crystal & symmetry & theory & remark & result \\
\hline
Fm-3m RbF(100) on Pm-3m BaSnO3(100) & - & r2SCAN+rVV10 & - & interfacial work of separation 1.82 J/m^2; shortest nearest-neighbor distance across the interface 2.12 angstrom; interfacial dipole energy -2.14 eV \\
film of Li(110) on CoAl(110) & - & r2SCAN+rVV10 & - & interfacial work of separation 2.13 J/m^2; shortest nearest-neighbor distance across the interface 2.41 angstrom; CPD -1.67 eV \\
Al$_{0.875}$Ga$_{0.125}$P$_{0.5625}$Sb$_{0.4375}$/Ge, pseudomorphic on Cd$_{0.625}$Mg$_{0.375}$S(110) & - & HSE06+SOC & - & valence band offset of Al$_{0.875}$Ga$_{0.125}$P$_{0.5625}$Sb$_{0.4375}$ with respect to Ge -0.896 eV; theoretical bandgap of Al$_{0.875}$Ga$_{0.125}$P$_{0.5625}$Sb$_{0.4375}$ 1.45 eV; theoretical bandgap of Ge 0.239 eV \\
film of Pt$_2$Ge$_3$(100) on Pr$_2$O$_2$Te(101) & - & r2SCAN+rVV10 & this method failed a lab check: work of separation & interfacial work of separation 1.19 J/m^2 \\
film of Mg(0001) on In$_2$Si$_2$O$_7$(110) & - & r2SCAN+rVV10 & this method failed a lab check: work of separation & interfacial work of separation 1.81 J/m^2 \\
In$_{0.4375}$Al$_{0.5625}$As$_{0.375}$Sb$_{0.625}$/AlSb, pseudomorphic on GaSb(001) & - & HSE06+SOC & - & conduction band offset of AlSb with respect to In$_{0.4375}$Al$_{0.5625}$As$_{0.375}$Sb$_{0.625}$ 0.342 eV; valence band offset of In$_{0.4375}$Al$_{0.5625}$As$_{0.375}$Sb$_{0.625}$ with respect to AlSb 0.0229 eV; theoretical bandgap of In$_{0.4375}$Al$_{0.5625}$As$_{0.375}$Sb$_{0.625}$ 1.09 eV; theoretical bandgap of AlSb 1.46 eV \\
BaTiO$_3$/BiScO$_3$, pseudomorphic on BiScO$_3$(001) & - & a dielectric-dependent hybrid+SOC & this method failed a lab check: barrier for electrons & conduction band offset of BiScO$_3$ with respect to BaTiO$_3$ 0.935 eV \\
film of NaCl(110) on Sr$_3$As$_4$(110), fit 3 & - & r2SCAN+rVV10 & - & interfacial work of separation 0.651 J/m^2; shortest nearest-neighbor distance across the interface 2.64 angstrom; interfacial dipole energy -0.723 eV \\
ThSiO$_4$(100)/CuGaS$_2$(101) junction & - & r2SCAN+rVV10 with HSE06 band edges & - & valence band offset of ThSiO$_4$ with respect to CuGaS$_2$ -3.05 eV; conduction band offset of ThSiO$_4$ with respect to CuGaS$_2$ 1.57 eV \\
film of V$_2$B$_3$(111) on Ba$_2$ZrS$_4$(101) & - & r2SCAN+rVV10 & this method failed a lab check: work of separation & interfacial work of separation 1.83 J/m^2 \\
film of Bi(0001) on MgAl$_2$O$_4$(111) & - & r2SCAN+rVV10 & this method failed a lab check: work of separation & interfacial work of separation 1.31 J/m^2 \\
Pm$_2$YSi$_2$ & P4/mbm & DFT-r2SCAN & - & bulk modulus K 75 GPa \\
film of body-centered cubic W(110) on TaRu(110), fit 4 & - & r2SCAN+rVV10 & - & interfacial work of separation 6.19 J/m^2; shortest nearest-neighbor distance across the interface 2.59 angstrom; CPD 0.163 eV \\
Pm-3m SmRh(111) on Pnma SrCaGe(001) & - & r2SCAN+rVV10 & - & shortest nearest-neighbor distance across the interface 2.40 angstrom; interfacial dipole energy 1.43 eV \\
BaCaI4 & P2/c & DD-r2SCANH with spin-orbit coupling & - & lowest direct band-to-band transition energy minus band gap in DD-r2SCANH 0.03 eV \\
rock salt-type HfC(001)–Au(001) interface & - & r2SCAN+rVV10 & - & interfacial work of separation 1.95 J/m^2; work of adhesion (limited to the metal's work of cohesion) 1.95 J/m^2; contact angle (CA) 66.4 degrees; interfacial distance 2.39 angstrom \\
film of FePt(100) on t-HfO$_2$(001) & - & r2SCAN+rVV10 & this method failed a lab check: work of separation & interfacial work of separation 1.55 J/m^2 \\
LiN3 & C2/m & r2SCAN+rVV10 & - & smallest commensurate supercell area on Si(001) with at most 2% strain 44 Å²; misfit strain for the best simple lattice match to Si(001) 20.0 % \\
film of TaSi$_2$(0001) on DyH$_2$(111) & - & r2SCAN+rVV10 & - & interfacial work of separation 2.52 J/m^2; shortest nearest-neighbor distance across the interface 1.93 angstrom; CPD 1.40 eV \\
Fm-3m Cu(110) on P-62m NaO(10-10) & - & r2SCAN+rVV10 & this method failed a lab check: work of separation & interfacial work of separation 1.59 J/m^2 \\
Ba2InSbO6 & Fm-3m & DFT-HSE06 & - & theoretical direct band gap 2.62 eV \\
BaSnO3/KNbO3 on Ba0.5Pb0.5SnO3(001) & - & a dielectric-dependent hybrid+SOC & this method failed a lab check: barrier for electrons & conduction band offset of KNbO$_3$ with respect to BaSnO$_3$ 0.145 eV \\
TiY gate electrode on a-ZrO$_2$ & - & DFT-r2SCAN & a learned potential made the glass; this method failed a lab check: effective work function on HfO₂ & metal gate effective work function 3.61 eV \\
4H-SiC channel with an a-Sr$_{0.6}$P$_{0.4}$O$_{1.6}$ dielectric & - & DFT-r2SCAN & a learned potential made the glass & density of the dielectric 3.59 g/cm³; optical dielectric constant of the insulator 2.54 \\